Computed values

1. LiAgCl2 [I41/amd], Hg substituting for Ag, 1 in 8: r²SCAN (remark: doubtful: it includes the strain energy of another functional's geometry) energy of substitution 1.04 eV
2. marcasite-type RuAs$_2$ [No. 58], silicon substituting for arsenic, 1 out of 16: PBE (remark: doubtful: it includes the strain energy of another functional's geometry) energy of substitution 0.70 eV
3. Al$_3$InGa$_2$P$_3$As$_3$ [No. 8], sulfur substituting for phosphorus (site 1 of 2), 1 out of 9: PBEsol (remark: doubtful) energy of substitution 0.25 eV
4. Ge$_3$Si$_3$N$_8$ [No. 9], bismuth substituting for germanium (site 3 of 3), 1 out of 6: MACE-MPA-0 (machine-learned potential) energy of substitution 3.73 eV
5. willemite-II Si$_3$N$_4$ [No. 220], oxygen substituting for nitrogen, 1 out of 16: LDA (remark: doubtful: it includes the strain energy of another functional's geometry) energy of substitution 1.01 eV
6. LiSrSbS3 [P21/c], Cd substituting for Li, 1 in 4: AM05 (remark: doubtful: it includes the strain energy of another functional's geometry) energy of substitution 2.04 eV
7. VWS3Se [P3m1], substitutional arsenic on the selenium site, 1 in 4: PET-OMat-S (machine-learned potential) (remark: doubtful: it includes the strain energy of another functional's geometry) energy of substitution 1.20 eV
8. Cu$_2$NF [No. 115], carbon substituting for nitrogen, 1 out of 8: PBEsol energy of substitution 1.40 eV
9. zinc-blende CdTe, phosphorus substituting for tellurium, 1 out of 16: PET-OMAD-S (machine-learned potential) energy of substitution 1.08 eV
10. molybdenum aluminum boride MoAlB [No. 15], zinc substituting for aluminum, 1 out of 10: vdW-DF-C09 (remark: doubtful: it includes the strain energy of another functional's geometry) energy of substitution 0.11 eV
11. WMoPt2 [Pmm2], Mn substituting for Mo, 1 in 8: r²SCAN+rVV10 (remark: doubtful: it includes the strain energy of another functional's geometry) energy of substitution -0.15 eV
12. AlB$_5$N$_6$ [No. 8], phosphorus substituting for nitrogen (site 3 of 6), 1 out of 24: LDA energy of substitution 4.92 eV
13. SnSi$_3$O$_8$ [No. 5], indium substituting for silicon (site 2 of 2), 1 out of 6: PBEsol energy of substitution 7.17 eV
14. GeCu$_2$O$_4$ [No. 70], aluminum substituting for germanium, 1 out of 4: PET-OMat-S (machine-learned potential) energy of substitution -2.45 eV
15. diamond cubic Si [Fd-3m], As substituting for Si, 1 in 54: PBEsol energy of substitution 0.35 eV
16. Mg$_2$SiO$_4$ [No. 227], indium substituting for silicon, 1 out of 4: SevenNet-0 (machine-learned potential) energy of substitution 5.69 eV
17. SiC [No. 119], gallium substituting for silicon, (001)-oriented, in-plane biaxial strain of -1.2%, 1 of 16 sites doped: PBE energy of substitution 2.62 eV
18. GeSi2 [P-3m1], P substituting for Ge, under +1% of biaxial strain in the (0001) plane ({111} on the underlying cubic axes), 1 in 8: PBE energy of substitution 0.42 eV
19. indium gallium aluminum oxide In$_2$GaAlO$_6$ [No. 8], silicon substituting for indium (4-fold site), 1 out of 6: PBEsol energy of substitution -3.37 eV
20. InGa$_2$AsSb$_2$ [No. 119], cadmium substituting for indium, 1 out of 5: r²SCAN (remark: doubtful) energy of substitution 0.52 eV
21. Pt$_3$NiAl$_6$ intermetallic [No. 156], gold substituting for platinum (site 2 of 3), 1 out of 9: PBEsol energy of substitution 1.34 eV
22. magnesium zinc oxide MgZnO$_2$ [No. 166], aluminum substituting for zinc, 1 out of 8: PET-OMat-S (machine-learned potential) energy of substitution -1.69 eV
23. titanium molybdenum carbide TiMoC$_2$ [No. 166], chlorine substituting for carbon, 1 out of 14: PBEsol energy of substitution 1.20 eV
24. Nb$_2$CN [No. 166], zirconium substituting for niobium, 1 out of 14: r²SCAN energy of substitution -1.23 eV
25. lead magnesium selenide PbMgSe$_2$ [No. 166], antimony substituting for magnesium, 1 out of 7: PBEsol (remark: doubtful) energy of substitution 2.83 eV
26. gallium aluminum arsenide Ga$_3$AlAs$_4$ [No. 115], silicon substituting for gallium (site 2 of 2), (001)-oriented, in-plane biaxial strain of +1%, 1 of 12 sites doped: r²SCAN+rVV10 (remark: doubtful: it includes the strain energy of another functional's geometry) energy of substitution 1.64 eV
27. HfZr$_2$CN$_2$ [No. 164], phosphorus substituting for carbon, 1 out of 4: AM05 (remark: doubtful: it includes the strain energy of another functional's geometry) energy of substitution 1.17 eV
28. V6GaSi [Pm-3], Ge substituting for Si, 1 in 4: PBE energy of substitution 0.49 eV
29. CoRhAl$_6$ intermetallic [No. 187], tin substituting for aluminum (next to 3 Rh), 1 out of 24: PBEsol (remark: doubtful: it includes the strain energy of another functional's geometry) energy of substitution 1.82 eV
30. gallium aluminum arsenide Ga$_2$AlAs$_3$ [No. 8], bismuth substituting for arsenic (next to 1 Al and 3 Ga), (001)-oriented, in-plane biaxial strain of -1%, 1 of 15 sites doped: PBEsol energy of substitution 1.21 eV
31. InGaSeTe [P3m1], Bi substituting for Se (next to 3 In), 1 in 8: LDA (remark: doubtful: it includes the strain energy of another functional's geometry) energy of substitution 1.85 eV
32. BN [No. 187], sulfur substituting for nitrogen (site 2 of 2), 1 out of 18: LDA (remark: doubtful: it includes the strain energy of another functional's geometry) energy of substitution 5.44 eV